HSEsol predicts that GaInO3 (space group R3c, No. 161) has a computed lowest direct band-gap energy E_dir of 3.362 eV. When GaInO3 (β-Ga2O3 type, C2/m) is measured, the band gap is 3.3 eV (approximate).